Compound  Space group  Case  Functional  Remark  Mean phonon-defect scattering rate at 2 THz (force-constant perturbation only) [ns⁻¹]  Mean phonon-defect scattering rate at 3 THz (force-constant perturbation only) [ns⁻¹]  Mean phonon-defect scattering rate at 4 THz (force-constant perturbation only) [ns⁻¹]  Mean phonon-defect scattering rate at 6 THz (force-constant perturbation only) [ns⁻¹]  Mean phonon-defect scattering rate at 8 THz (force-constant perturbation only) [ns⁻¹]  Mean phonon-defect scattering rate at 12 THz (force-constant perturbation only) [ns⁻¹]
4H-SiC  P63mc  In on Si's site, 4H polytype, hexagonal (h) Si site, charge -1, no free-carrier scattering, 1e20 defects/cm³  PBEsol (partly with r²SCAN force constants) + T-matrix and Boltzmann transport  the same calculation in r2SCAN missed its lab check on dopants that give free carriers; the defect's scattering is probably a little low; from a small supercell, whose images affect the defect strongly  0.038  0.22  0.93  15  85  36